Computed values

We ran harmonic transition-state theory on RPBE//rev-vdW-DF2 on the reaction AlF* + H* → Al* + HF* on Mo(321) and found that its log10 of the forward rate constant in s⁻¹ (200 °C, per site at unit coverages) is -10.3, its log10 of the forward rate constant in s⁻¹ (300 °C, per site at unit coverages) is -6.2, its log10 of the forward rate constant in s⁻¹ (400 °C, per site at unit coverages) is -3.3 and its log10 of the backward rate constant in s⁻¹ (300 °C, per site at unit coverages) is 11.7. When Mg_Ga–O_N pair at the 180° (101̄0) domain wall in wurtzite GaN (the zigzag inversion boundary IDB*, charge 0, defect at (0.333, 0.667, 0) and (-0.333, 0.333, 0) of the non-polar parent's cell, one defect per 99 Å² of wall) is calculated with PBEsol on r2SCAN+rVV10 geometries (remark: not checked against measurements), the binding energy to the wall (positive if they attract) is 0.285 eV and the size of its energy difference between the two domains is 0.000 eV.